## SnSi3 in Cm, neutral Sn vacancy, 40-atom cell
r2SCAN results
mean outward shift of the defect site's first shell of neighbours: -0.476 Å
largest shift of a host atom: 0.668 Å